DFT results

O vacancy near the interface of HfO2/SiO2 on the Si(001) substrate, 2.6 Å into the amorphous SiO2 from interface 1, the upper (001) face of Si against SiO2, total charge 0, reaction: among the atoms of Si-Si + HF, a step that breaks F-H and forms Hf-O, O-Hf, Si-H and Si-F
functional: r2SCAN + harmonic transition-state theory
remark: one path at one site in one model; a more direct path may be much lower; the reactants have a lower arrangement; only H's modes are counted; no tunnelling; not checked against measurements
kinetic isotope effect on the forward rate, hydrogen over deuterium (at 125 °C): 3.7
kinetic isotope effect on the forward rate, hydrogen over deuterium (at 400 °C): 2.2

gas-phase dissociative ionization e⁻ + SiHMe(OEt) → SiH(OEt) + CH3⁺ + 2 e⁻
functional: CCSD(T)//ωB97X-D3(BJ)
remark: not checked against measurements
thermochemical threshold energy at 0 K: 12.00 eV

atomic H adsorbed on Si(100)-(2×1), with one H on each dimer atom, 0.85 adsorbates per nm²
functional: r2SCAN+rVV10
remark: a bond of the surface opens
deformation energy of the surface: 2.28 eV
interaction energy of the deformed adsorbate and surface: -3.59 eV
nonlocal dispersion term of the adsorption energy: -0.03 eV
zero-point energy change on adsorption: 0.21 eV
highest harmonic wavenumber of the adsorbate: 2114 cm-1

bixbyite diindium trioxide (Ia-3, No. 206), Ge dopant on an In site next to a F interstitial, charge +1, spin 1/2, on the In site with 6 O at a mean 2.18 Å, about C1 symmetry, nucleus: In with 1 F at 2.14 Å and 6 O at 2.14 to 2.29 Å, 2.29 Å from the atom with the most spin
functional: DFT-HSE06
remark: a lower, rearranged state exists; the isotropic part lacks core polarization
isotropic ¹¹⁵In hyperfine coupling a: -32.9 MHz
axial ¹¹⁵In hyperfine coupling b (A∥ = a + 2b): -0.91 MHz

the gas-phase dissociation SiCl4(NHMe2)⁻ → SiCl4⁻ + HNMe2
functional: ωB97M-V//ωB97X-D3(BJ)
remark: not checked against measurements
dissociation energy at 0 K: 0.27 eV

beta-trisilicon tetranitride (P63/m, No. 176), interstitial N, μ_tot(q = +2) = 1 μB, μ_tot(q = +1) = 0 μB
functional: DD-r2SCAN
remark: such values missed their lab check
effective phonon energy (charge +2, along the +2/+1 configuration coordinate): 41 meV
relaxation energy (charge +1, from the geometry of charge +2): 1.32 eV
Huang Rhys factor (charge +1, from the geometry of charge +2): 21
effective phonon energy (charge +1, along the +2/+1 configuration coordinate): 57 meV
emission width at 0 K (electron capture at charge +2): 0.46 eV

O-deficient, Be-doped monoclinic ZrO2 (P21/c), 3.12% of cation sites holding Be and 1.56% of O sites empty for charge neutrality, fully relaxed, single Zr31BeO63 SQS
functional: r2SCAN+rVV10
remark: not checked against measurements
energy relative to the polar Pca21 phase: -42.1 meV per formula unit

In,Ta-codoped polar orthorhombic HfO2 (Pca2₁) with 12.5% In and 12.5% Ta on the cation sites, zero stress, single Hf24In4Ta4O64 SQS, homogeneous polarization switching via Pbcm, O ions crossing the cation planes
functional: r2SCAN+rVV10
remark: not checked against measurements
switching barrier: 155.5 meV per formula unit
energy of the reversed state relative to the start, with the dopants left in place: 1.8 meV per formula unit
spontaneous polarization (half the charge switched along c): 68.6 μC/cm²

gaseous SnCl3(O2CH), name: trichloro(formato)tin
functional: ωB97M-V//ωB97X-D3(BJ)
change in the cation's energy on relaxing from the neutral's geometry (the cation is rearranged): -1.17 eV
change in the anion's energy on relaxing from the neutral's geometry: -1.42 eV

bare rutile SnO2(110), reaction Sn* + 4 Hacac(g) → Sn vacancy holding 4 H + Sn(acac)4(g) at a top Sn atom (originally bonded to 5 O), 1.29 nm² cell
functional: RPBE//r2SCAN+rVV10
remark: r2SCAN+rVV10 missed its lab check on which materials etch; sensitive to the slab's thickness
overall reaction energy per atom removed: 0.56 eV

the gas-phase addition RuO4 + H2O → RuO3(OH)2
functional: ωB97M-V//ωB97X-D3(BJ)
Eckart tunneling factor at the highest transition state (100 °C): 2.2
Eckart tunneling factor at the highest transition state (200 °C): 1.6
Eckart tunneling factor at the highest transition state (300 °C): 1.4
Eckart tunneling factor at the highest transition state (400 °C): 1.3

thermal (plasma-free) ALD of Rh on Rh(111), RhF6 + NH3 chemistry, doses: 10 Pa for 2 s then 100 Pa for 10 s, with 5 s purges
functional: a mean-field microkinetic model on rev-vdW-DF2 (worse than guessing on published processes)
remark: this model missed its lab check; saturation is unsure, as dense layers rebuild the surface; rests on which adsorbates are assumed to crowd each other; the precursor may go on decomposing, so the real window may end far lower; the film may be impure; by-products leave only because the model's crowding weakens their binding
lowest temperature of the ALD window (scanned from 50 to 400 °C): 250 °C
highest temperature of the ALD window (scanned from 50 to 400 °C): 400 °C

pentatitanium trisilicide (P63/mcm, No. 193), V_Ti-V_Si divacancy
functional: RPBE
remark: the same calculation in r2SCAN missed its lab check on diffusion in compounds; uses lower magnetic states in which it wasn't relaxed
effective formation energy (stoichiometric crystal at 300 °C): 4.02 eV

the gas-phase ion-pair formation e⁻ + Me2NNH2 → CH3N(CH2)NH2⁺ + H⁻ + e⁻, parent molecule: 1,1-dimethylhydrazine
functional: B2GP-PLYP-D3(BJ)//ωB97X-D3(BJ)
remark: not checked against measurements
thermochemical threshold energy at 0 K: 8.89 eV

hydrogen-occupied oxygen vacancy (one H) in a-In-Ga-Zn-O, metal atomic ratio In:Ga:Zn = 1:4:1, 3-Ga environment, 4-site mean
functional: DFT-HSE06
remark: a learned potential made the glass; not checked against measurements
lowest single-hop barrier (charge +1, H moves among the metals): 1.97 eV

(101) surface of α-cristobalite SiO2 with a single-silanol density of 4.9 nm⁻², surface O atom (bonded to Si; accepting an H bond from N, accepting an H bond from O; level with the adsorbate-free surface's top heavy atom) beside reacted Zr(NEtMe)4 (turned into C12H34N4Zr (with H2 from the slab, on O)), adsorbate coverage of 0.61 per nm²
functional: HSE06 ΔSCF on r2SCAN+rVV10 geometries
remark: its lab check passed, but had no case like this; other products may be lower
core-level O 1s binding energy (from the vacuum level of the adsorbate-free surface, calibrated to one measured line): 534.95 eV
core-level O 1s binding-energy shift (relative to the substrate's own line): -3.00 eV